First-principles data

Calculations on the reaction Si2H6(g) + H* → SiH3* + SiH4(g) (exchange with a surface group; the molecule's Si atom gives one of its own H atoms to the leaving group, and takes the surface's) at a surface Si atom on Si(001)-(2×1)-H surface with the in-plane lattice strained −3.0% from its unstrained value (2.22 nm² simulation cell) with rev-vdW-DF2//r2SCAN+rVV10 (remark: not checked against measurements) yield an adsorption energy before reaction (negative if bound) of -0.30 eV, a reaction energy (from the separated reactants to the separated products) of -0.31 eV, a reaction energy (from the separated reactants to the adsorbed products, before desorption) of -0.46 eV and a desorption energy of the gaseous product of 0.16 eV.

With ωB97X-D3(BJ), we obtain for gaseous RuOF⁺ (singlet, cation of: fluorooxoruthenium) a Hirshfeld charge on the Ru atom of 1.17 e, a Hirshfeld charge on the O atom of -0.02 e and a Hirshfeld charge on the F atom of -0.14 e.

With hybrid DFT (HSE06), we obtain for a Ce atom occupying a La lattice site in hexagonal lanthanum(III) oxide (remark: a charge may not be stable; a further charge may be stable; not checked against measurements) a lowest stable charge of -1 e.

With LAK on r2SCAN geometries, we obtain for an O atom (bonded to 3 In and 1 Ga; 3.10 Å from the defect) at an O vacancy holding two H (charge 0; as two H on metals; the missing O was bonded to 2 In and 1 Zn; nearest metals In at 2.0 Å, In at 2.1 Å, Zn at 2.2 Å, Ga at 2.9 Å and Zn at 3.3 Å) in amorphous InGaZnO4 (cooled at 3 K/ps) (remark: such values missed their lab check; a learned potential made the glass) a quadrupole coupling C_Q of ¹⁷O of 1.87 MHz.

With HSE06 ΔSCF on r2SCAN geometries, we obtain for an O atom (neighbours Ga at 1.84 Å (which has 4 O), Ga at 1.96 Å (5 O), Ga at 2.04 Å (4 O); 2.48 Å from the defect) at an O vacancy (charge 0; the missing O was bonded to 3 Ga; nearest metals Ga at 1.4 Å, Ga at 1.6 Å, Ga at 2.1 Å, Ga at 3.0 Å and Ga at 3.4 Å) in Ga2O3 with an amorphous structure (remark: not checked against measurements; a learned potential made the glass) a core-level O 1s binding-energy shift (relative to its element's mean in the defect-free film) of -0.12 eV.

Calculations on Sc segregated at the Σ9 (114)[1-10] symmetric tilt grain boundary in bcc Mo (most favorable segregation site, 1 solute per 0.84 nm²) with DFT (r2SCAN) yield a shortest Sc-Mo distance from the solute of 2.81 Å, a Bader charge of the Sc solute of 1.53 e and a Voronoi volume of the Sc solute of 20.3 Å³.

Calculations on the loss of one O atom from adsorbed CH3CCHC(CH3)O to the Al/Ir-terminated IrAl(110) surface, leaving CH3CCHCCH3* and O* with rev-vdW-DF2 (remark: this method missed its lab check) yield an activation barrier from the adsorbed reactant of 0.48 eV.

With r2SCAN on r2SCAN+rVV10 geometries, we obtain for a Co atom (bonded to 5 C and Co) of intact adsorbed dicobalt hexacarbonyl tert-butylacetylene on Ir(111) slab with a p(2×2) array of O adatoms in threefold fcc positions (¼ monolayer) (adsorbed at a surface density of 0.98 × 10¹⁴ per cm²) (remark: at best metastable, as a reacted form is lower) a Bader charge of Co (ground state) of 0.58 e, a Bader charge of Co (with the core hole, counting its charge) of 0.41 e and an adsorbate's gain of Bader electrons with the core hole (which overstates the charge transfer) of 0.88.

Calculations on AlN (wurtzite), Sc content 50% of cation sites (biaxially strained (0%) (0001) film, single Al24Sc24N48 SQS, coherent polarization reversal through the layered hexagonal phase) with DFT (r2SCAN) (remark: the same calculation in r2SCAN+rVV10 missed its lab check; real films switch at far lower fields) yield an intrinsic coercive field from the path's steepest slope (forward) of 12.2 MV/cm and an intrinsic coercive field from the path's steepest slope (backward) of 11.7 MV/cm.

Calculations on MgCp2 adsorbed on bare MgO(100) (0.71 intact molecules per nm²) with r2SCAN+rVV10 yield a deformation energy of the surface of 0.04 eV, a deformation energy of the adsorbate of 0.00 eV, an interaction energy of the deformed adsorbate and surface of -0.62 eV and a nonlocal dispersion term of the adsorption energy of -0.32 eV.

With DFT (LDA), we obtain for wurtzite GaN with Mg on 16.7% of the cation sites and Si on 16.7% of the cation sites ((0001) film at -2% biaxial strain, one quasi-random Ga32Mg8Si8N48 cell) (remark: not checked against measurements) a longitudinal sound speed along c at open circuit of 8.70 km/s.

With DFT (r2SCAN), we obtain for the O interstitial in Ti2N (dititanium nitride) [P4_2/mnm] (1 bar O2 atmosphere, in the absence of compound formation) (remark: not checked against measurements; beyond the dilute limit, so only a formal value) a log10 of the solubility in O atoms per host atom (100 °C) of 53.2, a log10 of the solubility in O atoms per host atom (400 °C) of 27.4 and a log10 of the solubility in O atoms per host atom (800 °C) of 15.5.